Calculated properties

Formula; Case; Theory; Remark; Result
low-cristobalite SiO2(101) with 4.9 single silanol groups per square nanometre; "reaction O-MoCl4* + SiH4 → O-MoHCl3* + SiH3Cl (ligand swap with a co-reactant; following O-H* + MoCl5 → O-MoCl4* + HCl; the grafted Mo is bonded to one O of the surface), 1.63 nm² cell"; transition-state theory on HSE06-D3(BJ)//r²SCAN+rVV10 with a ωB97M-V cluster correction; not checked against measurements; "log10 of the reaction rate per free site in s⁻¹ from the gas at 1 Torr and 100 °C -5.1; log10 of the reaction rate per free site in s⁻¹ from the gas at 1 Torr and 200 °C -3.5; log10 of the reaction rate per free site in s⁻¹ from the gas at 1 Torr and 300 °C -2.5; log10 of the reaction rate per free site in s⁻¹ from the gas at 1 Torr and 400 °C -1.7; log10 k (s⁻¹) for barrier crossing from the adsorbed state, 100 °C 3.2"
H-Si(111) surface with each top Si atom singly terminated; etch step (*Si)Ge(OH)3 + HF(g) → *SiH + GeF(OH)3(g) (HF breaking the last Ge-Si back bond), 1.15 nm² cell; transition-state theory on HSE06-D3(BJ)//r²SCAN+rVV10 with a ωB97M-V cluster correction; r2SCAN+rVV10 missed its lab check on barriers; "log10 of the reaction rate per free site in s⁻¹ from the gas phase at 1 Torr and 25 °C -25.8; log10 of the reaction rate per free site in s⁻¹ from the gas phase at 1 Torr and 250 °C -14.0; log10 of the reaction rate per free site in s⁻¹ from the gas phase at 1 Torr and 600 °C -7.6; log₁₀ of the surface reaction rate constant k (s⁻¹) from the adsorbed state at 25 °C -23.9; log₁₀ of the surface reaction rate constant k (s⁻¹) from the adsorbed state at 250 °C -8.5; log₁₀ of the surface reaction rate constant k (s⁻¹) from the adsorbed state at 600 °C -0.3"